{"compound": "fluorine-on-oxygen substitutional defect in InGaZnO4 (amorphous)", "system": "where the host O had one 1.83 Å bond to Ga and three bonds to In of 2.11, 2.18 and 2.27 Å", "method": "DFT-r2SCAN", "remark": "a learned potential made the glass; not checked against measurements; one site in one model; in a larger cell the conduction band may take its electrons; includes a lasting rearrangement of the glass", "charge-state transition level (+/−) under the CBM [eV]": -1.02}